DFT results

When Al on In's site next to Mo on In's site in bixbyite In2O3 (space group Ia-3) (charge +2, spin 1/2, on the In site with 6 O at a mean 2.18 Å and the In site with 6 O at a mean 2.19 Å, about C1 symmetry, nucleus: In with 6 O at 2.11 to 2.28 Å, 3.38 Å from the atom with the most spin) is calculated with PBEsol on HSE06 geometries, the e²Qq/h of ¹¹⁵In is 138 MHz and the net spin within the atom's Voronoi cell is 0.019 electrons.